When a B atom occupying a Zn lattice site (site 2 of 2) in Zn2Hg3CdS6 [P3m1] (on 1 of 6 sublattice sites) is calculated with PET-OMAD-S (machine-learned potential), the substitution energy is 2.31 eV.
When the neutral point defect V_Sc in BaScAsO₅ [C2/c, #15] (32-atom cell) is calculated with PBEsol, the net spin moment of the cell is 3 μB and the largest spin moment on one atom is 0.809 μB.
When NbPdGa(110) surface [I4mm, #107] (8.2 Å film) is calculated with HSE06, the calculated band gap is 0.00 eV.
We ran r2SCAN on the neutral point defect V_Al (next to 4 P) in In₅Al₂N₂P₅ [Imm2, #44] (28-atom cell) (remark: doubtful: the moment doesn't fit the electron count, so bands are partly filled on this k-mesh) and found that its net spin moment of the cell is 0.501 μB and its largest spin moment on one atom is 0.061 μB.
When SrNiSi₂(101̄0) surface [R3̄m, #166] (5.6 Å film) is calculated with r2SCAN, the surface energy is 1.31 J/m².
When the neutral point defect V_Pd (site 2 of 4) in Hf₂MnPd₉ [P4/mmm, #123] (24-atom cell, from the pure elements) is calculated with r2SCAN, the formation energy is 2.10 eV.
When Sr₄Mg₅La(110) surface [P4/mmm, #123] (11.5 Å film) is calculated with r²SCAN+SOC (remark: doubtful: it includes the strain energy of another functional's geometry), the surface energy is 0.56 J/m².
We ran LDA on VNi₃(001) surface [Pmmn, #59] (8.7 Å film) and found that its density of states within about 0.2 eV of the Fermi level is 0.980 states/eV per atom.
When Al₃BP₃As(010) surface [Pmm2, #25] (9.3 Å film) is calculated with r2SCAN, the ionization energy is 5.19 eV.
We ran BEEF-vdW on CoNi(112̄0) surface [P6̄m2, #187] (7.3 Å film) and found that its magnetic moment is 1.20 μB per atom.
When a neutral Ni vacancy in SrCa2LaNi [P4/mmm] (30-atom cell) is calculated with SOGGA, the density of states within about 0.4 eV of the Fermi level is 1.021 states/eV per atom.
When a neutral Cu-on-Au antisite (10-fold site) in Au2Cu2Sn [I4mm] (25-atom cell, from the pure elements) is calculated with PBEsol, the formation energy is 0.41 eV.
We ran AM05 on Fe substituting for Pt in NiAs-type PtSn [P63/mmc] (1 in 16) (remark: doubtful: it includes the strain energy of another functional's geometry) and found that its substitution energy is 1.58 eV.
We ran r2SCAN on CuSnSb(110) surface [F4̄3m, #216] (6.9 Å film) and found that its work function is 4.36 eV.
We ran PBEsol on Sb substituting for Te (next to 3 Cd and 1 Mg) in Mg3Cd3S4Te2 [P3m1] (1 in 8) (remark: doubtful: the moment doesn't fit the electron count, so bands are partly filled on this k-mesh) and found that its net spin moment of the cell is 0.677 μB and its largest spin moment on one atom is 0.177 μB.
When the (110) surface of SrAuBi [F-43m] (5.0 Å film) is calculated with HSE06 (remark: doubtful: it includes the strain energy of another functional's geometry), the surface energy is 0.54 J/m².
We ran PET-MAD-S 1.6 (machine-learned potential) on Hf2TiIr2PdZnIn2 [Amm2] and found that its transverse speed of sound in a polycrystal is 2.309 km/s and its elastic Debye temperature is 296.2 K.
We ran r2SCAN on Zr substituting for W in NbWMo2 [F-43m] (1 in 8) and found that its density of states within about 0.4 eV of the Fermi level is 0.525 states/eV per atom.
We ran rVV10 on the point defect Se_Te (site 1 of 4) in Zr₂TaNbTe₈ [P3̄m1, #164] (1 in 24) and found that its density of states within about 0.4 eV of the Fermi level is 0.545 states/eV per atom.
In the lab, Ga2Se3 (β, Cc) shows a band gap of 2.04 eV (77 K, indirect, electroabsorption). We ran r2SCAN on Ga₂Se₃ [I4₁md, #109] and found that its calculated band gap is 2.27 eV.
When Hf₅Mn₄Ru(110) surface [P4/mmm, #123] (6.7 Å film) is calculated with PBEsol, the density of states within about 0.2 eV of the Fermi level is 1.139 states/eV per atom, the spin polarisation near the Fermi level is -49.18 % and the largest spin moment on one atom is 2.372 μB.
We ran r²SCAN+D3(BJ) on the neutral point defect V_Zn (site 1 of 2) in MgCd₂ZnO₄ [Cm, #8] (32-atom cell, from the pure elements) (remark: doubtful: it includes the strain energy of another functional's geometry) and found that its formation energy is 6.17 eV.
When a slab model of the (100) surface of HfWTi₂O₈ (about 10 Å thick ({100} on the underlying tetragonal axes), with S for the outermost O) is calculated with r2SCAN, the electron affinity is 5.60 eV.
We ran r2SCAN on TiTa6W5 [Immm] and found that its formation energy is -0.08 eV per atom.